Pt2GeSi (Pmn21, no. 31) by SevenNet-l3i5 (machine-learned potential) => E_f -0.60 eV atom⁻¹
Cd2Zn6S7Se (Cm, no. 8) by PBEsol+D3(BJ) => E_f -0.74 eV atom⁻¹
TaVSe5 (I4mm, no. 107) by optB86b-vdW (remark: doubtful: it includes the strain energy of another functional's geometry) => E_f -0.10 eV atom⁻¹
Te3MoO12 (Im-3m, no. 229) by SCAN (remark: doubtful: it includes the strain energy of another functional's geometry) => E_f -1.16 eV atom⁻¹
GaN (P-6m2, no. 187) by PET-OMAD-S (machine-learned potential) => E_f 0.27 eV atom⁻¹; vs measured: GaN (P63mc): formation enthalpy -37.7 kcal/mol (standard heat of formation extracted from N2 equilibrium pressure curve, equilibrium N2 pressure)
Co2NiMn (I4/mmm, no. 139) by SevenNet-0 (machine-learned potential) (remark: doubtful: it relaxed to a cell whose proportions differ from the given one's by over 8%) => E_f 0.01 eV atom⁻¹
MnFePtNi5 (Imma, no. 74) by MACE-MPA-0 (machine-learned potential) => E_f -0.15 eV atom⁻¹
Hf4ZrN5 (R-3m, no. 166) by rev-vdW-DF2 => E_f -2.08 eV atom⁻¹
W4S5Te3 (P3m1, no. 156) by vdW-DF-cx => E_f -0.57 eV atom⁻¹
WPtSe4 (P-3m1, no. 164) by DFT-LDA (remark: doubtful: it includes the strain energy of another functional's geometry) => E_f -0.23 eV atom⁻¹
IrPt (Cmmm, no. 65) by DFT (PBEsol) => E_f 0.23 eV atom⁻¹
TbZn2Ga (Fm-3m) by DFT (PBEsol) => E_f -0.32 eV atom⁻¹
TiPtS2Se2 (P2/m, no. 10) by rev-vdW-DF2 => E_f -0.84 eV atom⁻¹
In2AlP3 (P3m1, no. 156) by RPBE (remark: doubtful: it includes the strain energy of another functional's geometry) => E_f -0.34 eV atom⁻¹
Mg3Cd2Zn3Te8 (Cmm2, no. 35) by r2SCAN meta-GGA => E_f -0.74 eV atom⁻¹
AlB3P4 (Imm2, no. 44) by PBE+D3(BJ) => E_f 0.25 eV atom⁻¹